RPBE//rev-vdW-DF2 gives Al(CH3)2Cl adsorbed on Al-terminated RuAl(100) precovered with 3.1 (Cp) per nm² (1.61 nm² cell) (remark: the same calculation in rev-vdW-DF2 missed its lab check on clean surfaces) a surface binding energy of the adsorbate, Eb (negative if bound) of -0.11 eV.
ωB97M-V//r2SCAN+rVV10 predicts that Ru(EtCp)2 adsorbed on bare MgO(100) (coverage 0.71 per nm², intact) (remark: not checked against measurements) has an adsorption energy, negative when adsorption is favourable of -0.90 eV.
rev-vdW-DF2//r2SCAN+rVV10 gives SiMe3(NMe2) adsorbed on bare Ge(111), with adatoms and rest atoms (2×2) (associative (non-dissociative) adsorption at 0.60 nm⁻²) (remark: the same calculation in r2SCAN+rVV10 missed its lab check) an adsorption energy, negative when adsorption is favourable of -0.82 eV.
rev-vdW-DF2 predicts that CF2 adsorbed on Cu(100), with half a layer of Cl in fourfold hollows (c(2×2)) (coverage 0.99 per nm², intact) (remark: not checked against measurements; a bond of the surface opens) has an adsorption energy, negative when adsorption is favourable of -0.29 eV.
r2SCAN+rVV10 predicts that SiH2(NHtBu)2 adsorbed on bare wurtzite ZnO(10-10) (coverage 0.54 per nm², intact) (remark: not checked against measurements; at best metastable, as a reacted form is lower in r2SCAN+rVV10) has an adsorption energy, negative when adsorption is favourable of -3.04 eV.
optB88-vdW//rev-vdW-DF2 gives Rh(hfac)(CO)2 adsorbed on Rh(111) precovered with 4.5 C2H5 per nm² (1.57 nm² cell, hfac: hexafluoroacetylacetonate) (remark: the same calculation in rev-vdW-DF2 missed its lab check on clean surfaces) a surface binding energy of the adsorbate, Eb (negative if bound) of -2.40 eV and a shift in adsorption energy vs. the clean surface (positive if weaker) of 1.01 eV.
rev-vdW-DF2//r2SCAN+rVV10 predicts that GaMe3 adsorbed on graphite(0001) (coverage 0.77 per nm², intact) (remark: not checked against measurements) has an adsorption energy, negative when adsorption is favourable of -0.51 eV.
optB88-vdW//rev-vdW-DF2 predicts that ScCp3 adsorbed on Al/Sc-terminated Al3Sc(111) precovered with 6.9 CH3 per nm² (slab cell with a surface area of 2.03 nm²) (remark: the same calculation in rev-vdW-DF2 missed its lab check on clean surfaces) has a surface binding energy of the adsorbate, Eb (negative if bound) of -0.84 eV.
RPBE-D3//r2SCAN+rVV10 gives pyridine adsorbed on α-cristobalite SiO2(101) with 4.9 OCH3 per nm² (associative (non-dissociative) adsorption at 0.61 nm⁻²) (remark: not checked against measurements; distant slab atoms move, so it may depend on the cell's size) an adsorption energy, negative when adsorption is favourable of -0.44 eV.
ωB97M-V//r2SCAN+rVV10 predicts that OH on an isolated monolayer of MoSe2 (associative (non-dissociative) adsorption at 0.66 nm⁻²) (remark: not checked against measurements; the program warned about an electronic state; at best metastable, as a reacted form is lower in r2SCAN+rVV10) has an adsorption energy, negative when adsorption is favourable of -0.35 eV.
rev-vdW-DF2 predicts that Ru(PhEt)(chd) adsorbed on Ru(10-15) precovered with 5.9 NH per nm² (1.69 nm² cell, PhEt: ethylbenzene, chd: 1,3-cyclohexadiene) (remark: this method missed its lab check on clean surfaces; a bond is so stretched that an adsorbate may be little more than its pieces; the layer rearranges into a higher form than its reference, and a lower one may exist; an adsorbate's ring lies on the surface, and has nearly left its metal; it may split as it lands; the search may have missed a lower arrangement of the layer) has a surface binding energy of the adsorbate, Eb (negative if bound) of -2.92 eV.
r2SCAN+rVV10 gives NiCp2 adsorbed on bare TiN(100) (coverage 0.86 per nm², intact) (remark: this method missed its lab check; partly dissociated, with a bond stretched by over 18%; at best metastable, as a reacted form is lower in r2SCAN+rVV10) an adsorption energy, negative when adsorption is favourable of -1.95 eV.